Simulation summary

With HSE06, we obtain for Zr at an interstitial site (Zrᵢ) in elemental silicon-I (charge +2, spin 1, about C3v symmetry, nucleus: Si with 4 Si at 2.34 to 2.46 Å and 1 Zr at 2.85 Å, 2.85 Å from the atom with the most spin, mean of 3 alike) a local spin population from Voronoi analysis of 0.123 electrons, a s-orbital spin population in the atom's PAW sphere of 0.002 electrons and a p-projected spin magnetization within the atom's PAW sphere of 0.040 electrons. Calculations on polar orthorhombic (Pca21) HfO2 with Al on 6.25% of the cation sites and compensating vacancies on 1.56% of the O sites ((111) film at -2% biaxial strain, one quasi-random Hf30Al2O63 cell, uniform polarization reversal with the polar and spacer layers swapping roles) with r2SCAN+rVV10 (remark: the polar phase is strongly distorted) yield an average anion displacement relative to the cations of 0.404 Å and a path-averaged effective charge of an anion of -1.95 e. With r2SCAN+rVV10, we obtain for anatase-type TiO₂ doped with 2 Ti-site In and 2 O-site F per 8 formula units (space group P4̄21m, lowest-energy configuration sampled, fully relaxed at zero pressure, a ≤ b in the parent anatase frame) (remark: this method missed its lab check) a frequency of the a-polarised soft phonon of 156 1/cm, a frequency of the b-polarised soft phonon of 156 1/cm, a soft phonon frequency for polarization along c of 174 1/cm, a fractional soft-mode contribution to ε_ion along a of 0.14, a proportion of the ionic dielectric response along b arising from the soft phonon of 0.14 and a soft-mode fraction of the ionic dielectric constant along c of 0.32. With HSE06 + Boltzmann transport with a constant mean free path, we obtain for Ag₃Al₂La in No. 191 (relaxed using the r2SCAN functional) (remark: the same calculation in r2SCAN missed its lab check) an effective carrier density derived from the magnitude of the averaged Hall coefficient at 295 K of 2.93 ×10²² cm⁻³ and a Hall mobility μH at 295 K per nanometer of mean free path of 1.48 cm2/V·s. With ωB97M-V//ωB97X-D3(BJ), we obtain for the reaction P(CF₃)(g) → P(g) + CF₃(g) (remark: not checked against measurements) a D_0 of 2.72 eV. Calculations on the C–Mg complex (CSi–MgSi) in β-trisilicon tetranitride (defect charge of 0) with r²SCAN yield a q_Bader(N) for one atom 2.6 Å from the defect center of -1.59 e, a q_Bader(N) for one atom 2.8 Å from the defect center of -1.87 e, a q_Bader(N) for one atom 3.3 Å from the defect center of -2.28 e, a q_Bader(N) for one atom 3.5 Å from the defect center of -2.32 e, a q_Bader(N) for one atom 3.6 Å from the defect center of -2.32 e and a q_Bader(Si) for one atom 3.7 Å from the defect center of 3.08 e. Calculations on the vacancy-mediated jump of one In solute atom into an adjacent vacant Mo site in molybdenum in No. 229 (d = 2.73 Å, Δ(x, y, z) = (0.5, 0.5, 0.5) in fractional coordinates) with LAK + a wind-force scattering model (remark: the same calculation in r2SCAN missed its lab check; its sign is often wrong in transition metals) yield an electron-wind coefficient K = Z*_wind ρ for current along the jump (negative for a push along the electron flow) of 29 micro-ohm cm. Calculations on the recoil ejection of O(CH3) from the surface of α-cristobalite SiO2(101) with 4.9 OCH3 per nm² (single 7.224 eV recoil event, entire O(CH₃) fragment knocked perpendicularly away from the surface, initially held by 1 O–Si bond with its O atom 1.83 Å lower than the highest atom, lateral cell area 1.63 nm², 0 K) with r2SCAN molecular dynamics yield an atomic-sphere magnetic moment of the O(CH₃) group at t = 177.69 fs of 0.79 μB. Calculations on the reaction OH(surface) + 1/2 Br2(g) → Br(surface) + 1/2 O2(g) + 1/2 H2(g) on hydroxylated wurtzite ZnO(0001), with 5.6 bridging OH per nm², after replacing 1.8 OH per nm² by Br (1.08 nm² cell) with rev-vdW-DF2//r2SCAN+rVV10 (remark: not checked against measurements; a rebuilt layer, which a real surface needn't reach; the polar slab has an unscreened field) yield a mean energy of reaction for building up this coverage from zero of 0.67 eV. With r²SCAN, we obtain for an O atom (bonded to 1 Ga and 2 Zn; 2.94 Å from the defect) at interstitial H (charge +1; as a hydroxyl; nearest metals Zn at 2.4 Å, Zn at 2.4 Å, Zn at 2.5 Å, Ga at 2.6 Å and Ga at 2.7 Å) in amorphous Ga-Zn mixed oxide with a molar Ga-to-Zn ratio of 1:1 (remark: not checked against measurements; a learned potential made the glass; includes a lasting rearrangement of the glass; without the cell's charged background, about 0.2 eV higher per unit of positive charge; with the core hole its sign may differ) an initial-state chemical shift of the O 1s binding energy from its mean in the defect-free film of -0.44 eV and a ΔEB(O 1s, initial state) with respect to the same site in the defect-free cell of 0.04 eV. With rev-vdW-DF2, we obtain for Ir(cyclo[CCHCHCHCH])* on Ir(111) a shortest bond between an Ir atom of the adsorbate and an Ir atom of the surface of 2.43 Å, a shortest C-Ir distance (adsorbate C, surface Ir) of 2.15 Å, an Ir-C bond length of the adsorbed species of 1.96 Å and a max. C-C bond length (adsorbate) of 1.51 Å. Calculations on the Sn–vacancy complex (SnAl–VAl) in wurtzite aluminium nitride (in the lowest-energy configuration along its migration path) with GGA-PBEsol (remark: a rival form or path lies close; not checked against measurements) yield a lowest principal value of the force dipole tensor at defect charge q = -2, Fermi level at the top of the valence band (positive when it dilates the crystal) of -2.3 eV, a middle eigenvalue of the elastic dipole tensor, charge state -2, EF at the valence band maximum (positive for lattice expansion) of 24.4 eV and a highest principal component of the elastic dipole tensor, P_max (charge state -2, Fermi level at the valence band maximum, positive for expansion of the host) of 24.5 eV. Calculations on the band of the antisymmetric N-H stretch of weakly hydrogen-bonded NH2 bonded to Ga (the lower in wavenumber of 2 such; 3 modes per cell) on GaN(0001), with NH2 on three in four of the top Ga atoms and NH3 on the rest (1.0 nm² cell) with r2SCAN+rVV10 (remark: the slab has an unscreened polarization field) yield an intensity-weighted average harmonic wavenumber of 3497 1/cm and a harmonic frequency with H replaced by D of 2569 1/cm. Calculations on the N + Tc system (two neutral atoms in free space) (lowest-energy electronic solution found, head-on encounter, energy as ECM) with scalar-relativistic Hartree-Fock (remark: not checked against measurements) yield a classical turning point at 3 eV of 1.359 Å, a classical turning point at 10 eV of 1.188 Å, a classical turning point at 30 eV of 1.017 Å, a classical turning point at 100 eV of 0.817 Å, a classical turning point at 300 eV of 0.630 Å and a classical turning point at 1000 eV of 0.422 Å. With r²SCAN, we obtain for a Zn atom (bonded to 4 O; to 5 O without the defect; 3.18 Å from the defect) at an O vacancy holding two H (charge +2; as one H on metal and a hydroxyl; the missing O was bonded to 2 In and 1 Zn; nearest metals In at 1.9 Å, Zn at 2.3 Å, In at 2.6 Å, Ga at 2.9 Å and Ga at 3.3 Å) in amorphous In-Ga-Zn-O (In:Ga:Zn = 3:2:1) (remark: such values missed their lab check; a learned potential made the glass) a ⁶⁷Zn quadrupole coupling C_Q (eQV_zz/h) of 12.4 MHz and an electric field gradient asymmetry parameter of 0.81. Calculations on an O atom (neighbours Ga at 1.88 Å (which has 4 O), In at 2.19 Å (5 O), In at 2.33 Å (6 O), In at 2.41 Å (6 O); 2.99 Å from the defect) at an O vacancy (charge +1; the missing O was bonded to 1 In and 2 Ga; nearest metals Ga at 1.8 Å, In at 1.9 Å, Ga at 2.9 Å, In at 3.0 Å and Zn at 3.3 Å) in amorphous In-Ga-Zn-O (In:Ga:Zn = 4:2:3) with r²SCAN (remark: a learned potential made the glass; this form is never the stable one in HSE06) yield a s-orbital spin population in the atom's PAW sphere of 0.003 electrons and a p-projected spin density integrated over the atomic PAW sphere of 0.059 electrons. With r²SCAN, we obtain for oxygen vacancy with 2 incorporated hydrogen atoms near the interface of amorphous HfO₂ on amorphous In₃GaZn₂O₈ (0.5 Å deep in a-In₃GaZn₂O₈, measured from interface 1) (remark: one site in one model; a lower structure may be missing; not checked against measurements) an Eb relative to 2 free H atoms (positive if bound), at fixed charge q = +2 of 5.84 eV and a total energy gain from adding 2 free H atoms, with the Fermi level in the middle of the gap of amorphous In₃GaZn₂O₈ of 5.84 eV. Calculations on a free-standing (110) film of 12 cation layers cut from cubic (Fm-3m) ZrO2 (bare, held to its symmetry) with r2SCAN+rVV10 (remark: not checked against measurements) yield an E_rel of the parent crystal (reference: bulk monoclinic P21/c) of 138.1 meV per cation. With HSE06 + a hydrogenic model with r2SCAN's band mass, we obtain for I replacing Te (ITe) in rhombohedral antimony tritelluride in No. 166 (Wyckoff position 6c, coordinated by 3 Sb at an average distance of 3.00 Å) (remark: an unsure finite-size correction; spin-orbit coupling matters here, and is left out; this method missed its lab check) a donor level (+1/0) above Ev of 0.43 eV and a donor level (+1/0) below Ec of 0.00 eV. Calculations on the reaction Al(acac)(CH3)* → Al(acac)* + CH3* on Al/Co-terminated CoAl(110) (acac: acetylacetonate) with harmonic transition-state theory on RPBE//rev-vdW-DF2 yield a log10 kb (s⁻¹ per site, unit coverages) at 300 °C of 5.1. With r2SCAN+rVV10, we obtain for the reaction Mo(CO)6 → Mo(CO)6* (between the inhibitors) at a full inhibitor layer of (dimethylamino)trimethylsilane (bound by SiMe3(NMe2) → SiC5H14N* + ½ H2; 2.0 per nm²) on clean (110) facet of W (1.48 nm² surface unit cell) (remark: not checked against measurements; the inhibitors move aside, over an unknown barrier) an E(adsorbed products) − E(separated reactants) of -3.82 eV. With r2SCAN+rVV10, we obtain for a cobalt adatom on platinum (111) (remark: this method missed its lab check on barriers) an Ea for hopping along the fast-diffusion direction of 0.159 eV. With r2SCAN with HSE06 band edges, we obtain for B on Ta's site in ferroelectric LiTaO3 in R3c (in the growth that favours it most, with chemical potentials relative to the elements of -4.92 eV for B and -8.31 eV for Ta) (remark: not checked against measurements) a ΔEf(q = +4) with the Fermi energy at the VBM of -1.99 eV, a ΔEf(q = +3) with the Fermi energy at the VBM of -1.65 eV, a ΔEf(q = +1) with the Fermi energy at the VBM of 2.45 eV, a ΔEf(q = 0) with the Fermi energy at the VBM of 4.89 eV, a ΔEf(q = -2) with the Fermi energy at the VBM of 7.72 eV and an energy of defect formation with the Fermi level at the gap centre of 2.29 eV. Calculations on the reaction SiFI* → SiI* + F* on Ru/Si-terminated CsCl-type RuSi(110) with r2SCAN+rVV10//rev-vdW-DF2 (remark: not checked against measurements) yield a surface reaction energy ΔE, each adsorbate in its own cell of 0.70 eV.